Simulation summary

Crystal	Symmetry	Case	Method	Remark	Result
SiGe	Imm2, #44	(001)-plane biaxial strain: -2.4%, cell clamped out of plane	DFT (PBEsol)	-	lowest optical-branch frequency at the BZ center (negative for an imaginary mode) 86.17 cm-1
La3YBi4	Cmmm, #65	+6.75% [100]/[001] shear strain	PET-OMat-S (machine-learned potential)	-	lowest optical-branch frequency at the BZ center (negative for an imaginary mode) 42.97 cm-1
Rb2AuF5	P4/mmm, #123	-	r2SCAN meta-GGA	-	lowest optical-branch frequency at the BZ center (negative for an imaginary mode) -37.59 cm-1
SrSc2O4	Fd-3m, #227	-	r2SCAN meta-GGA	-	lowest optical-branch frequency at the BZ center (negative for an imaginary mode) 151.3 cm-1; relative permittivity ε_r (electronic contribution, averaged over directions) 3.828; long-wavelength index of refraction (isotropic average) 1.956; signed birefringence (n_ε − n_ω) 0.000
Sn3Pb3Si2	P3m1, #156	-	DFT-LDA	-	lowest optical-branch frequency at the BZ center (negative for an imaginary mode) 22.41 cm-1
BaCaS2	R-3m, #166	(0001)-plane biaxial strain: +1.6%	PET-MAD-S 1.6 (machine-learned potential)	-	lowest optical-branch frequency at the BZ center (negative for an imaginary mode) 105.5 cm-1
MgMnTeO6	P312	-	HSE06 hybrid DFT	not the ground state	lowest optical-branch frequency at the BZ center (negative for an imaginary mode) 191.4 cm-1
BaCa4Cd	P4/mmm, #123	(001)-plane biaxial strain: +3%	HSE06 hybrid DFT	-	lowest optical-branch frequency at the BZ center (negative for an imaginary mode) 38.95 cm-1
In5As2Sb3	Imm2	-4.5% biaxial strain in the (001) plane	PET-OMat-S (machine-learned potential)	-	lowest optical-branch frequency at the BZ center (negative for an imaginary mode) 29.77 cm-1
Na2ClBr	R-3m, #166	-	DFT (PBEsol)	-	lowest optical-branch frequency at the BZ center (negative for an imaginary mode) 91.52 cm-1; relative permittivity ε_r (electronic contribution, averaged over directions) 2.759; long-wavelength index of refraction (isotropic average) 1.661; signed birefringence (n_ε − n_ω) -0.006
InGa3PAs3	R3m	+3% uniaxial strain along [1-100]	CHGNet 0.3.0 (machine-learned potential)	-	lowest optical-branch frequency at the BZ center (negative for an imaginary mode) 16.20 cm-1
LiPS	P21/m	-	r²SCAN+rVV10	-	lowest optical-branch frequency at the BZ center (negative for an imaginary mode) 67.90 cm-1